Within r2SCAN-L, a Pt-on-Au substitution (Pt_Au) (5-fold site) in Al4 Au2 Si1 Y1 in No. 129 (1 out of 8) is found to have a DOS near E_F (about ±0.4 eV) of 0.237 states/eV per atom.
Within HSE06 hybrid DFT, neutral interstitial Sr (Sr_i) in Au2 Ga1 Sr1 Zn1 in No. 119 (simulation box of 25 atoms) is found to have a DOS near E_F (about ±0.4 eV) of 0.330 states/eV per atom.
A neutral missing La atom (v_La) (next to 3 Bi and 3 Te) in Bi3 La8 Sn1 Te4 in No. 166 (simulation box of 32 atoms) was studied in TM, where its DOS near E_F (about ±0.4 eV) equals 0.313 states/eV per atom.
Al1 Cu2 Ga1 Pd2 Zr2 in No. 115 was studied in DFT-LDA, where its DOS near E_F (about ±0.4 eV) equals 0.422 states/eV per atom.
Ba3 Mg1 Se8 Y3 in No. 166 was studied in HSE06 hybrid DFT, where its DOS near E_F (about ±0.4 eV) equals 0.202 states/eV per atom.
Within r2SCAN meta-GGA, Pd substituting for Ir in CaZrIr4Si4 in P4/mmm (1 in 12) is found to have a DOS near E_F (about ±0.4 eV) of 0.302 states/eV per atom.
Neutral interstitial C (C_i) in B2 NpAs (simulation box of 32 atoms) was studied in DFT (PBEsol), where its DOS near E_F (about ±0.4 eV) equals 2.367 states/eV per atom, its spin polarisation near the Fermi level equals 89.11 %, its net spin magnetisation per cell equals 62.01 μB and its max. atomic spin moment m_s equals 3.530 μB.
V2Zn3HgGa2 in Fmmm was studied in DFT-LDA, where its DOS near E_F (about ±0.4 eV) equals 0.503 states/eV per atom and its E_mix (ref. VZn2Ga and VHg2Ga, both P4/mmm) equals 32.54 meV atom⁻¹.